Calculated properties

formula, symmetry, system, method, remark, result, experiment
ZrAg₅Sn₂, "Pmm2, No. 25", -, PET-OMAD-S (machine-learned potential), doubtful: it relaxed to a cell whose proportions differ from the given one's by over 8%, shear modulus (Hill average) 24.98 GPa; Young's modulus (Hill average) 69.08 GPa; Poisson's ratio (Hill average) 0.383; longitudinal speed of sound in a polycrystal 3.696 km/s; transverse speed of sound in a polycrystal 1.611 km/s; elastic Debye temperature 204.0 K, -
Ta2Mo2CN3, P4/mmm, at 8 GPa, GGA-PBEsol, -, theoretical band gap 0.0 eV, -
YInN₂, "P4/mmm, No. 123", +2% strain applied along the [110] axis, GGA-PBE, -, volume 14 Å³ per atom, -
Eu₆Pd₇Al₁₆, "Fm3̄m, No. 225", -, PBE+U, -, volume 19 Å³ per atom, -
Li8VO6, R-3, on the lattice of Li8HfO6, GGA-PBE, -, theoretical band gap 0.0 eV, -
delta-AuSn, P63/mmc, -4.5% biaxial strain in the (11-20) plane, PET-MAD-S 1.6 (machine-learned potential), -, lowest optical phonon at the zone centre (negative if imaginary) 42.72 cm⁻¹, -
InNaO, "P4/mmm, No. 123", -, MACE-MPA-0 (machine-learned potential), -, shear modulus (Hill average) 37.92 GPa; Young's modulus (Hill average) 94.35 GPa; highest zone-centre vibration of the computed cell 376.0 cm⁻¹, -
B₅P₃N₂, "R3m, No. 160", -, GFN1-xTB (tight binding), -, hole mass (harmonic mean over directions) 0.318 m_e; shear modulus (Hill average) 149.6 GPa; Young's modulus (Hill average) 367.5 GPa; elastic constant C11 403.2 GPa; elastic constant C12 134.5 GPa, -
LiZn, "Pm3̄m, No. 221", -, LDA, -, formation energy -0.2 eV per atom, -
rock salt vanadium monoxide, -, -, AM05, not the ground state; doubtful, formation energy -1.6 eV per atom, "formation enthalpy = -431.8 kJ/mol (face-centred cubic, 298 K)"
lanthanum scandate, "P3̄m1, No. 164", with the lattice vectors of LaYO₃, mBJ, -, mean electron effective mass 1.66 electron masses, -
Zn3HgTe4, P63mc, -, GGA-PBEsol, -, hole mass (harmonic mean over directions) 0.148 m_e; shear modulus (Hill average) 20.60 GPa; Young's modulus (Hill average) 54.01 GPa; elastic constant C11 76.39 GPa; elastic constant C12 36.60 GPa, -
GeSi₂N₄, "Pm, No. 6", -0.75% isotropic strain within the (010) plane, GGA-PBE, doubtful, energy relative to the unstrained cell 2.013 meV/atom, -
Ti₃Al₅, "Pmmm, No. 47", +3% isotropic strain within the (010) plane, GGA-PBEsol, -, "density of states within about 0.2 eV of the Fermi level 0.656 states/eV per atom; energy relative to the unstrained cell 18.38 meV/atom; mean in-plane stress, positive in tension 5.879 GPa", -
VP₂O₇, "P2₁/c, No. 14", -0.8% isotropic strain within the (001) plane, GGA-PBEsol, -, net magnetic moment 0.1 μB per atom, -
HfZr₂S₆, -, "nanosheet, +3% in-plane uniaxial strain perpendicular to the shortest lattice vector", GGA-PBEsol, -, electron affinity 5.3 eV, -
cobalt chloride, -, "nanosheet, biaxially strained in plane by +3.6%", HSE, -, ionization potential 8.4 eV, -
ordered Sr₀.₅Ca₀.₅H₂, "Pmn2₁, No. 31", -, HSE06@PBE, -, theoretical band gap 4.0 eV, -
SnGeO4, Cc, -, GGA-PBE, -, density 3.120 g/cm³; mean distance to the nearest neighbour 1.823 Å; lattice constant a 12.63 Å; lattice constant b 8.991 Å; lattice constant c 5.228 Å; β of the conventional cell 113.7 °, -
vanadium dioxide, "P4₂/mnm, No. 136", with the lattice vectors of NbO₂, GGA-PBEsol, -, mean distance to the nearest neighbour 1.932 Å; mean distance from the V site to its 6 nearest neighbours 2.019 Å, -
FePI, "Pmn2₁, No. 31", -1% strain applied along the [010] axis, GGA-PBEsol, without LO-TO splitting, highest zone-center phonon frequency 397 cm⁻¹, -
ordered Ge₀.₉₃₇₅Si₀.₀₆₂₅, "Pm, No. 6", "-4.5% strain along [010], no Poisson relaxation", GFN1-xTB (tight binding), -, "energy relative to the unstrained cell 19.70 meV/atom; uniaxial stress, positive in tension -5.945 GPa", -
TiSi₂O₆, "C2, No. 5", -3.6% strain applied along the [010] axis, MACE-MPA-0 (machine-learned potential), -, volume 15 Å³ per atom, -
β-titanium, -, -, GGA-PBEsol, -, density 4.818 g/cm³; mean distance to the nearest neighbour 2.778 Å; lattice constant a 3.207 Å; mean distance from the Ti site to its 8 nearest neighbours 2.778 Å, "density = 4.4 g/cm³ (β, bcc, high-temperature phase), a = 3.32 Å (β, bcc, above 880 C)"